Calculated properties

the gas-phase abstraction Rh(C2H4)2(acac) + H → Rh(CH3C(O)CHC(CH2)O)(C2H4)2 + H2, acac: acetylacetonate by ωB97M-V//ωB97X-D3(BJ) (remark: this method missed its lab check on transition metals' reaction enthalpies) → ΔH of reaction at 298 K -35.3 kJ/mol, reaction Gibbs energy ΔrG at 100 °C and 1 bar -42.5 kJ/mol, reaction Gibbs energy ΔrG at 200 °C and 1 bar -44.9 kJ/mol, reaction Gibbs energy ΔrG at 300 °C and 1 bar -47.5 kJ/mol, reaction Gibbs energy ΔrG at 400 °C and 1 bar -50.2 kJ/mol
gaseous WOBr3, name: tribromooxotungsten by r2SCAN-D4//ωB97X-D3(BJ) (remark: not checked against measurements) → vertical ionisation energy (VIE) 7.87 eV, first adiabatic ionization energy 7.56 eV, electron affinity (vertical) 2.00 eV, adiabatic electron affinity (EA_a) 2.31 eV, vertical detachment energy (VDE) of the anion 2.53 eV
CH3C(CH2)CH2* decomposition to tmm* and H* over Ru(10-15), tmm: trimethylenemethane by RPBE//rev-vdW-DF2 (remark: not checked against measurements) → ΔE of reaction with adsorbates at infinite separation -0.06 eV
silicon at the Σ9 (114)[1-10] symmetric tilt grain boundary in bcc molybdenum, one solute per 0.84 nm² of GB, occupying the most loosely packed Mo site by r²SCAN (remark: this method missed its lab check) → segregation energy ΔE_seg from a bulk Mo substitutional site (negative if bound) 0.36 eV
monoclinic Ga2O3, fluorine-on-oxygen substitution (FO), charge-state-specific ground-state geometry by r²SCAN (remark: not checked against measurements) → relaxation volume in charge state +1 with the Fermi level at the valence band maximum 1.1 Å^3, defect relaxation volume in charge state +1 at EF = E_CBM 8.4 Å^3, strain derivative of the defect formation energy, dE_f/dε, for biaxial tension in the (001) plane, q = +1, EF at the VBM -10 meV/%, strain derivative of the defect formation energy under uniaxial tension along [100], charge state +1, Fermi level at the VBM 18 meV/%
polar orthorhombic (Pca21) Hf0.25Zr0.75O2 with Ca on 3.12% of the cation sites and compensating vacancies on 1.56% of the O sites, mechanically free, single Zr24Hf7CaO63 SQS, monodomain, long axis as 1, polarization as 3, sign of P taken from the fluorite reference by LDA (remark: not checked against measurements) → C44 84 GPa, C55 86 GPa, C66 120 GPa
Hf0.5Zr0.5O2:Ti (Pca2₁, Ti on 6.25% of cation sites), film orientation (001), -2% biaxial strain, Hf15Zr15Ti2O64 simulation cell, one quasi-random structure by r²SCAN (remark: not checked against measurements) → a-axis lattice constant 5.160 angstrom, lattice constant b 4.930 angstrom, lattice parameter c 5.125 angstrom
Cl-segregated Mo(110)/Ti(0001) coincidence interface, one solute per 1.05 nm² of interface, lattice-matched at 15:14 surface cells with a 0.4° twist, mismatch strain of 1.4% and -0.6% taken up by Ti by r²SCAN (remark: this method missed its lab check; an idealized interface, with no sites tried inside the Ti; the partner has distorted; a lower, rearranged form isn't counted; the host has moments that may be an artifact) → free-surface minus interface segregation energy per solute atom (Rice-Wang, negative = embrittling), with the solute on the Mo fracture surface -4.33 eV, segregation-induced change in ideal work of fracture per unit area, solute ending up on the Mo fracture surface -0.66 J/m²
first transition state in the aqueous cleavage of the Si-Si bond of Si(OH)3-SiH3 (a cluster model of silicon) by HF, 3 further explicit waters, etchant at 1 mol/L, associative path; at this point: Si-F forms and 2 H transfers by B3LYP-D4/C-PCM → d(Si–Si) for the bond to the leaving group 2.343 angstrom, abs(ν_imag) 507 cm-1, Si···F distance for the bond being formed 1.972 angstrom, attack angle relative to the bond to the leaving group 82 °
N dangling bond (backed by three Ga) near the interface of SiO2 on GaN(1-100), 0.7 Å into the GaN from interface 2, total charge 0, reaction: N• + H2 → N-H + H by HSE06 + transition-state theory with a kT/h prefactor (remark: one path at one site in one model; not checked against measurements) → log10 kf (kf in s⁻¹, ZPE-corrected) at 125 °C 10.4, log10 kf (kf in s⁻¹, ZPE-corrected) at 400 °C 11.6, log10 of the backward rate constant in s⁻¹, including ZPE correction, at 125 °C 4.9, log10 of the backward rate constant in s⁻¹, including ZPE correction, at 400 °C 8.4
Al/Pd-terminated B20 PdAl(210) with a flat, clean surface, cut with its top layer 0.21 Å above the next (Al/Pd) layer, primitive surface cell by r²SCAN → Δd12/d12 -8.9 %
In-Ga-Zn oxide (amorphous, 1:2:1 metal atomic ratio), H atom (neighbours Zn at 1.69 Å (which has 4 O); nearest O at 2.30 and 2.34 Å) with the most spin in its sphere at interstitial H (charge 0; as H on metal; nearest metals Zn at 1.7 Å, Zn at 2.6 Å, Ga at 2.9 Å, Ga at 3.2 Å and Zn at 3.3 Å) by r²SCAN (remark: a learned potential made the glass; the structure isn't a minimum in HSE06; this form is never the stable one in HSE06) → ¹H isotropic hyperfine coupling constant 951 MHz, principal hyperfine parameter Aii of ¹H (smallest in magnitude) 946 MHz, ¹H A-tensor principal value (middle by absolute value) 952 MHz, ¹H HFCC (largest-magnitude principal component) 955 MHz